First-principles data

According to r2SCAN-D4//ωB97X-D3(BJ), the gas-phase dissociative ionization e⁻ + NiCl2(thf) → NiCl(thf)⁺ + Cl + 2 e⁻ (thf: tetrahydrofuran) (remark: not checked against measurements) has a thermochemical threshold E_th(0 K) of 10.76 eV.
At the r2SCAN-D4//ωB97X-D3(BJ) level, the gas-phase dissociative electron attachment e⁻ + BCl2(StBu) → BCl2⁻ + StBu (remark: not checked against measurements) shows a thermochemical threshold E_th(0 K) of 3.10 eV.